First-principles data

Calculations on a neutral Co vacancy in Co2 Ru1 W1 in P4/mmm, tetragonal (32-atom supercell, elemental reference states) with DFT (r2SCAN) yield a formation energy of 2.30 eV.
Calculations on neutral O at an interstitial site in Ag1 As4 Cu3 La2 in P4̄m2, tetragonal (supercell of 30 atoms) with r2SCAN+D3(BJ)-ATM yield a mean density of states in a window of roughly ±0.4 eV centred on EF of 0.193 states/eV per atom.
With DFT (PBEsol), we obtain for WC-type NbN a mean density of states in a window of roughly ±0.4 eV centred on EF of 0.154 states/eV per atom.
With DFT (r2SCAN), we obtain for Cd substituting for Au in Zr2AuAg in I4/mmm (1 in 8) a lattice parameter a of 4.282 Å, a cell length c of 8.535 Å, an average distance from the dopant site to its 12 nearest neighbors of 3.052 Å and a lattice volume change on a per-atom basis of 0.596 %.